First-principles data

formula	space group	theory	frozen-ion bulk modulus K (uniform strain) [GPa]
Zr	P63/mmc, hexagonal	r2SCAN	96